## GaSi22O44(AsO4) (C2)
r²SCAN results
bulk modulus: 40 GPa